Simulation summary

amorphous SiO2 surface with an OH density of 4.1 nm⁻², MoOF4 adsorbed on a full inhibitor layer of acetic acid (bound by AcOH + OH* → C2H3O2* + H2O; 3.4 per nm²), 1.45 nm² supercell by ωB97M-V//r²SCAN+rVV10 (remark: not checked against measurements; one patch of a glass that a learned potential made; the slab has a lower form) => molecular E_ads, negative for exothermic adsorption -1.10 eV
bare (0001) face of ruthenium, bis(ethylcyclopentadienyl)ruthenium adsorbed on a full inhibitor layer of 2,2,6,6-tetramethyl-3,5-heptanedione (enol) (bound by Hthd → C11H19O2* + ½ H2; 1.9 per nm²), less one molecule per cell,, 1.57 nm² supercell by rev-vdW-DF2//r²SCAN+rVV10 (remark: not checked against measurements; the inhibitors move aside, over an unknown barrier) => molecular E_ads, negative for exothermic adsorption -0.94 eV